Simulation summary

amorphous SiO₂ with a methylated surface, used as a model of SiOCH, having 2.8 Si-CH₃ and 1.4 OH per square nanometer, reaction [C2H3O2]* + Ru(dmpd)2 → dmpd* + [C2H3O2]Ru(dmpd) (Ru(dmpd)2 = bis(2,4-dimethylpentadienyl)ruthenium) at a full inhibitor layer of acetic acid (bound by AcOH + OH* → C2H3O2* + H2O; 0.7 per nm²), 1.45 nm² cell by r2SCAN+rVV10 (remark: not checked against measurements; a higher saddle may lie on the way; a spectator ligand has slipped on or left its metal; from a constrained structure, not a true saddle; one patch of a glass that a learned potential made; the slab may have a lower form) -> TS energy relative to separated reactants 3.07 eV, activation barrier from the adsorbed state 3.70 eV